{"compound": "α-cristobalite SiO2(101) with 4.9 single silanols per nm²", "system": "band of the O-H stretch of weakly hydrogen-bonded OH bonded to Si (one mode per cell) at the reacting site after the step O-Ru(C5H5)(CO)2* + H2O → O-Ru(OH)(CO)2* + CpH (earlier: RuCpEt(CO)2 binds at O-H and loses Et as C2H6), 1.6 nm² cell", "method": "r²SCAN+rVV10", "remark": "such values missed their lab check in r2SCAN+rVV10; the product may have lower forms", "harmonic wavenumber [cm-1]": 3712, "harmonic wavenumber with D in place of H [cm-1]": 2702}